OH-terminated a-SiO2, 4.1 OH/nm², etch step (*O)2SiF2 + H2O(g) → (*O)SiF2(OH) + *OH (H2O breaking the Si-O back bond), starting geometry around one Si atom: Si-F bonds of 1.58 and 1.58 Å, Si-O bonds of 1.59 and 1.61 Å, in a cell of 1.45 nm²
functional: transition-state theory on rev-vdW-DF2//r2SCAN+rVV10
remark: r2SCAN+rVV10 missed its lab check on barriers; one patch of a glass that a learned potential made; one site of one small amorphous model; the reference surface relaxed to a lower form; the surface is metastable, as it has a lower form
log10 of the reaction rate per free site (s⁻¹) from the gas at 1 Torr and 25 °C: -7.3
log10 of the reaction rate per free site (s⁻¹) from the gas at 1 Torr and 250 °C: -3.4
log10 of the reaction rate per free site (s⁻¹) from the gas at 1 Torr and 600 °C: -1.2
base-10 logarithm of the forward rate constant in s⁻¹ at 25 °C, with the adsorbed state as the initial state: -0.9
base-10 logarithm of the forward rate constant in s⁻¹ at 250 °C, with the adsorbed state as the initial state: 4.9
base-10 logarithm of the forward rate constant in s⁻¹ at 600 °C, with the adsorbed state as the initial state: 8.0

clean Si(111)-2×2 with adatoms, reaction NH3(g) → NH2* + H* (dissociative adsorption; NH2 goes to the Si adatom and H to the Si rest atom) at an adatom and the nearest rest atom (bare Si and bare Si), 1.54 nm² cell
functional: transition-state theory on rev-vdW-DF2//r2SCAN+rVV10
remark: r2SCAN+rVV10 missed its lab check on barriers; a spin crossing wasn't calculated
log10 of the reaction rate per free site (s⁻¹) from the gas phase at 1 Torr and 400 °C: 4.2
log10 of the reaction rate per free site (s⁻¹) from the gas phase at 1 Torr and 600 °C: 3.7
log10 of the reaction rate per free site (s⁻¹) from the gas phase at 1 Torr and 800 °C: 3.5
log10 of the reaction rate per free site (s⁻¹) from the gas phase at 1 Torr and 1000 °C: 3.3